DFT results

We ran GAM on a Sc-for-Ti substitution in rhombohedral tantalum titanium carbide Ta5Ti2C7 (R-3m) (25% Sc) and found that its near-Fermi-level density of states (DOS, window half-width ≈ 0.4 eV) is 0.290 states/eV per atom.
When a Pt-for-Mn substitution in tetragonal copper manganese selenide CuMn2Se4 (I41/amd) (1 in 8) is calculated with r²SCAN, the near-Fermi-level density of states (DOS, window half-width ≈ 0.4 eV) is 0.370 states/eV per atom, the spin polarization around the Fermi energy is 87.17 %, the M_tot per cell is 25.01 μ_B and the maximum local spin moment is 3.918 μ_B.
When ScTe (P63/mmc) is calculated with HSE06, the near-Fermi-level density of states (DOS, window half-width ≈ 0.4 eV) is 0.478 states/eV per atom.
When monoclinic intermetallic NbMo6 (C2/m) is calculated with v2-sregTM, the near-Fermi-level density of states (DOS, window half-width ≈ 0.4 eV) is 0.563 states/eV per atom.
When a neutral O interstitial in Ni5Ga6 (C2/m) (33-atom cell) is calculated with HSE06, the near-Fermi-level density of states (DOS, window half-width ≈ 0.4 eV) is 0.282 states/eV per atom.
When tetragonal lanthanum indium oxide La4In2O (I4/mmm) is calculated with HSE06, the near-Fermi-level density of states (DOS, window half-width ≈ 0.4 eV) is 0.590 states/eV per atom.
When Au substituting for Ag in MgY2Ag (Fm-3m) (1 in 8) is calculated with HISS, the near-Fermi-level density of states (DOS, window half-width ≈ 0.4 eV) is 0.629 states/eV per atom.
When a neutral Zn monovacancy (site 4 of 4) in monoclinic intermetallic Hf3CuZn8 (Cm) (36-atom cell) is calculated with GGA-PBEsol (remark: doubtful: it relaxed to a cell whose proportions differ from the given one's by over 8%), the near-Fermi-level density of states (DOS, window half-width ≈ 0.4 eV) is 0.601 states/eV per atom.
We ran r2SCAN+SOC on a neutral Si monovacancy in trigonal TaTi5C4Si2 (P-3m1) (48-atom cell) and found that its near-Fermi-level density of states (DOS, window half-width ≈ 0.4 eV) is 0.362 states/eV per atom.
When an I-for-S substitution in 1T-tantalum disulfide (12.5% I) is calculated with HSE06, the near-Fermi-level density of states (DOS, window half-width ≈ 0.4 eV) is 0.429 states/eV per atom.
When cubic intermetallic ScTaRuIr (F-43m) is calculated with GGA-PBEsol, the near-Fermi-level density of states (DOS, window half-width ≈ 0.4 eV) is 0.819 states/eV per atom.
When a Pd-for-Cu substitution in tetragonal intermetallic Au2CuIn2Sn (P-4m2) (1 in 4) is calculated with GGA-PBEsol, the near-Fermi-level density of states (DOS, window half-width ≈ 0.4 eV) is 0.386 states/eV per atom.